{"formula": "Ir(MeCp)(cod) adsorbed on Ir(211) precovered with 7.7 CO per nm²", "case": "1.82 nm² cell, cod: 1,5-cyclooctadiene", "xc": "rev-vdW-DF2", "net Bader charge of the adsorbate [e]": 0.52, "adsorbate-induced work function change [eV]": -1.57, "highest-frequency harmonic mode of the adsorbate [cm-1]": 3159}